{"compound": "B5N3As2", "space_group": "Imm2", "method": "DFT-PBEsol", "remark": "without LO-TO splitting", "highest-frequency Γ mode without LO–TO splitting [cm-1]": 1040}
{"compound": "Mg3Mn2HgS6", "space_group": "P3m1", "method": "DFT-HSE06", "remark": "not the ground state", "calculated band gap [eV]": 2.05}